Simulation summary

According to r2SCAN meta-GGA, a Ga atom (neighbours O at 1.83, 1.87, 1.87 and 1.88 Å; nearest metal Ga at 3.01 Å; 4.72 Å from the defect) at an O vacancy (charge +1; the missing O was bonded to 1 In and 2 Ga; nearest metals In at 2.0 Å, Ga at 2.0 Å, Ga at 3.1 Å, Ga at 3.1 Å and Ga at 3.5 Å) in amorphous indium gallium oxide with an atomic In:Ga ratio of 1:5 (remark: not checked against measurements; a learned potential made the glass; this method's Ga and In couplings were 30 to 70% too small in two measured radicals; the isotropic part lacks core polarization; this form is never the stable one in HSE06) has an isotropic hyperfine coupling a_iso of gallium-69 of 146 MHz, a gallium-69 principal hyperfine value of least magnitude of 141 MHz, a ⁶⁹Ga hyperfine tensor eigenvalue of second-largest magnitude of 142 MHz and a largest-magnitude ⁶⁹Ga A-tensor principal component of 154 MHz. According to HSE06 on r2SCAN geometries, a Ga atom (neighbours O at 1.84, 1.88, 1.90 and 2.08 Å; nearest metal Ga at 2.85 Å; 2.0 Å from the defect) at an O vacancy (charge +1; the missing O was bonded to 1 In and 2 Ga; nearest metals Ga at 1.7 Å, Ga at 2.0 Å, In at 2.3 Å, In at 3.5 Å and In at 3.5 Å) in amorphous In-Ga oxide (In:Ga = 1:1) (remark: not checked against measurements; a learned potential made the glass; this method's Ga and In couplings were 30 to 70% too small in two measured radicals; the isotropic part lacks core polarization; this form is never the stable one in HSE06) has an isotropic hyperfine coupling a_iso of gallium-69 of 785 MHz, a gallium-69 principal hyperfine value of least magnitude of 748 MHz, a ⁶⁹Ga hyperfine tensor eigenvalue of second-largest magnitude of 750 MHz and a largest-magnitude ⁶⁹Ga A-tensor principal component of 855 MHz. At the LAK on r2SCAN geometries level, a Ga atom (neighbours O at 1.81, 1.81, 1.87 and 1.99 Å; nearest metal Zn at 2.87 Å; 5.68 Å from the defect) at an O vacancy holding one H (charge 0; as H on metal; the missing O was bonded to 1 Ga and 3 Zn; nearest metals Ga at 1.8 Å, Zn at 1.9 Å, Zn at 2.2 Å, Zn at 2.7 Å and Zn at 3.3 Å) in non-crystalline In–Ga–Zn oxide with [In]:[Ga]:[Zn] = 1:3:6 (remark: not checked against measurements; a learned potential made the glass; the isotropic part lacks core polarization; this form is never the stable one in HSE06) shows an isotropic hyperfine coupling a_iso of gallium-69 of 54.0 MHz, a gallium-69 principal hyperfine value of least magnitude of 28.0 MHz, a ⁶⁹Ga hyperfine tensor eigenvalue of second-largest magnitude of 33.0 MHz and a largest-magnitude ⁶⁹Ga A-tensor principal component of 99.0 MHz. According to LAK on r2SCAN geometries, a Ga atom (neighbours O at 1.81, 1.87 and 1.89 Å; H at 1.61 Å; nearest metal Ga at 3.16 Å; 1.61 Å from the defect) at an O vacancy holding one H (charge 0; as H on metal; the missing O was bonded to 3 Ga; nearest metals Ga at 1.8 Å, Ga at 1.9 Å, Ga at 2.1 Å, Ga at 3.1 Å and Ga at 3.3 Å) in amorphous Ga2O3 (remark: not checked against measurements; a learned potential made the glass; the isotropic part lacks core polarization; this form is never the stable one in HSE06) has an isotropic hyperfine coupling a_iso of gallium-69 of 808 MHz, a gallium-69 principal hyperfine value of least magnitude of 774 MHz, a ⁶⁹Ga hyperfine tensor eigenvalue of second-largest magnitude of 775 MHz and a largest-magnitude ⁶⁹Ga A-tensor principal component of 875 MHz. At the LAK on r2SCAN geometries level, a Ga atom (neighbours O at 1.83, 1.85 and 1.89 Å; H at 1.60 Å; nearest metal Ga at 3.17 Å; 1.6 Å from the defect) at an O vacancy holding one H (charge 0; as H on metal; the missing O was bonded to 1 In, 2 Ga and 1 Zn; nearest metals Ga at 1.7 Å, In at 1.8 Å, Ga at 2.1 Å, Zn at 2.6 Å and Zn at 3.6 Å) in non-crystalline In–Ga–Zn oxide with [In]:[Ga]:[Zn] = 1:2:1 (remark: not checked against measurements; a learned potential made the glass; the isotropic part lacks core polarization; this form is never the stable one in HSE06) shows an isotropic hyperfine coupling a_iso of gallium-69 of 479 MHz, a gallium-69 principal hyperfine value of least magnitude of 454 MHz, a ⁶⁹Ga hyperfine tensor eigenvalue of second-largest magnitude of 455 MHz and a largest-magnitude ⁶⁹Ga A-tensor principal component of 529 MHz. According to r2SCAN meta-GGA, a Ga atom (neighbours O at 1.88, 1.91, 1.96 and 2.04 Å; H at 1.71 Å; nearest metal Ga at 2.89 Å; 1.71 Å from the defect) at an O vacancy holding one H (charge 0; as H on metal; the missing O was bonded to 3 Ga; nearest metals Ga at 1.7 Å, Ga at 1.9 Å, Ga at 2.1 Å, Ga at 3.4 Å and Ga at 3.5 Å) in amorphous Ga-Zn oxide (Ga:Zn = 5:1) (remark: not checked against measurements; a learned potential made the glass; it may ionize in a larger cell; this method's Ga and In couplings were 30 to 70% too small in two measured radicals; the isotropic part lacks core polarization; this form is never the stable one in HSE06) has an isotropic hyperfine coupling a_iso of gallium-69 of 744 MHz, a gallium-69 principal hyperfine value of least magnitude of 711 MHz, a ⁶⁹Ga hyperfine tensor eigenvalue of second-largest magnitude of 714 MHz and a largest-magnitude ⁶⁹Ga A-tensor principal component of 808 MHz. At the LAK on r2SCAN geometries level, a Ga atom (neighbours O at 1.87, 1.92, 1.99 and 2.21 Å; nearest metal Ga at 2.89 Å; 1.8 Å from the defect) with the most spin in its sphere at an O vacancy (charge +1; the missing O was bonded to 2 Ga and 1 Zn; nearest metals Ga at 1.8 Å, Zn at 2.0 Å, Ga at 2.7 Å, Ga at 3.5 Å and Ga at 3.6 Å) in amorphous Ga-Zn oxide (Ga:Zn = 1:1) (remark: not checked against measurements; a learned potential made the glass; the isotropic part lacks core polarization; this form is never the stable one in HSE06) shows an isotropic hyperfine coupling a_iso of gallium-69 of 2709 MHz, a gallium-69 principal hyperfine value of least magnitude of 2633 MHz, a ⁶⁹Ga hyperfine tensor eigenvalue of second-largest magnitude of 2635 MHz and a largest-magnitude ⁶⁹Ga A-tensor principal component of 2859 MHz. At the r2SCAN meta-GGA level, a Ga atom (neighbours O at 1.80, 1.82 and 1.90 Å; nearest metal Ga at 2.95 Å; 1.76 Å from the defect) with the most spin in its sphere at an O vacancy (charge +1; the missing O was bonded to 2 Ga and 1 Zn; nearest metals Ga at 1.8 Å, Ga at 1.8 Å, Zn at 2.2 Å, Ga at 3.2 Å and In at 3.4 Å) in low-density amorphous InGaZnO4 (5.24 g/cm³) (remark: not checked against measurements; a learned potential made the glass; this method's Ga and In couplings were 30 to 70% too small in two measured radicals; the isotropic part lacks core polarization; this form is never the stable one in HSE06) shows an isotropic hyperfine coupling a_iso of gallium-69 of 850 MHz, a gallium-69 principal hyperfine value of least magnitude of 800 MHz, a ⁶⁹Ga hyperfine tensor eigenvalue of second-largest magnitude of 807 MHz and a largest-magnitude ⁶⁹Ga A-tensor principal component of 944 MHz. According to LAK on r2SCAN geometries, a Ga atom (neighbours O at 1.82, 1.87 and 1.88 Å; nearest metal Zn at 2.85 Å; 1.79 Å from the defect) with the most spin in its sphere at an O vacancy (charge +1; the missing O was bonded to 1 Ga and 2 Zn; nearest metals Zn at 1.4 Å, Ga at 1.8 Å, Zn at 3.0 Å, Zn at 3.3 Å and Ga at 3.4 Å) in amorphous gallium zinc oxide with an atomic Ga:Zn ratio of 1:2 (remark: not checked against measurements; a learned potential made the glass; the isotropic part lacks core polarization; this form is never the stable one in HSE06) has an isotropic hyperfine coupling a_iso of gallium-69 of 2006 MHz, a gallium-69 principal hyperfine value of least magnitude of 1931 MHz, a ⁶⁹Ga hyperfine tensor eigenvalue of second-largest magnitude of 1931 MHz and a largest-magnitude ⁶⁹Ga A-tensor principal component of 2156 MHz. At the LAK on r2SCAN geometries level, a Ga atom (neighbours O at 1.83, 1.83, 1.84 and 1.88 Å; nearest metal Zn at 2.84 Å; 1.45 Å from the defect) at an O vacancy (charge +1; the missing O was bonded to 3 Ga; nearest metals Ga at 1.5 Å, Ga at 2.2 Å, Ga at 2.6 Å, Zn at 3.3 Å and Ga at 3.3 Å) in amorphous Ga-Zn oxide (Ga:Zn = 2:1) (remark: not checked against measurements; a learned potential made the glass; the isotropic part lacks core polarization; this form is never the stable one in HSE06) shows an isotropic hyperfine coupling a_iso of gallium-69 of 45.3 MHz, a gallium-69 principal hyperfine value of least magnitude of 40.8 MHz, a ⁶⁹Ga hyperfine tensor eigenvalue of second-largest magnitude of 41.5 MHz and a largest-magnitude ⁶⁹Ga A-tensor principal component of 53.8 MHz. At the LAK on r2SCAN geometries level, a Ga atom (neighbours O at 1.85, 1.86, 1.86 and 1.91 Å; nearest metal In at 3.12 Å; 4.57 Å from the defect) at an O vacancy (charge +1; the missing O was bonded to 2 In and 2 Zn; nearest metals In at 2.0 Å, Zn at 2.1 Å, Zn at 2.3 Å, In at 2.8 Å and Zn at 3.2 Å) in non-crystalline In–Ga–Zn oxide with [In]:[Ga]:[Zn] = 1:3:2 (remark: not checked against measurements; a learned potential made the glass; the isotropic part lacks core polarization; this form is never the stable one in HSE06) shows an isotropic hyperfine coupling a_iso of gallium-69 of 131 MHz, a gallium-69 principal hyperfine value of least magnitude of 126 MHz, a ⁶⁹Ga hyperfine tensor eigenvalue of second-largest magnitude of 126 MHz and a largest-magnitude ⁶⁹Ga A-tensor principal component of 143 MHz. According to LAK on r2SCAN geometries, a Ga atom (neighbours O at 1.81, 1.81 and 1.83 Å; nearest metal Ga at 2.76 Å; 2.3 Å from the defect) at an O vacancy (charge +1; the missing O was bonded to 4 Ga; nearest metals Ga at 1.9 Å, Ga at 2.3 Å, Ga at 2.3 Å, Ga at 2.4 Å and Ga at 3.2 Å) in amorphous indium gallium oxide with an atomic In:Ga ratio of 1:2 (remark: not checked against measurements; a learned potential made the glass; the isotropic part lacks core polarization; this form is never the stable one in HSE06) has an isotropic hyperfine coupling a_iso of gallium-69 of 61.0 MHz, a gallium-69 principal hyperfine value of least magnitude of 23.0 MHz, a ⁶⁹Ga hyperfine tensor eigenvalue of second-largest magnitude of 25.0 MHz and a largest-magnitude ⁶⁹Ga A-tensor principal component of 134 MHz. According to HSE06 on r2SCAN geometries, a Ga atom (neighbours O at 1.85, 1.85 and 1.89 Å; nearest metal Zn at 2.61 Å; 2.51 Å from the defect) with the most spin in its sphere at an O vacancy holding one H (charge 0; as H on metal; the missing O was bonded to 2 Ga and 1 Zn; nearest metals Ga at 1.9 Å, Ga at 2.0 Å, Ga at 2.5 Å, Zn at 2.5 Å and Zn at 3.1 Å) in amorphous gallium zinc oxide with an atomic Ga:Zn ratio of 1:5 (remark: not checked against measurements; a learned potential made the glass; this method's Ga and In couplings were 30 to 70% too small in two measured radicals; the isotropic part lacks core polarization; this form is never the stable one in HSE06) has an isotropic hyperfine coupling a_iso of gallium-69 of 1864 MHz, a gallium-69 principal hyperfine value of least magnitude of 1788 MHz, a ⁶⁹Ga hyperfine tensor eigenvalue of second-largest magnitude of 1792 MHz and a largest-magnitude ⁶⁹Ga A-tensor principal component of 2011 MHz.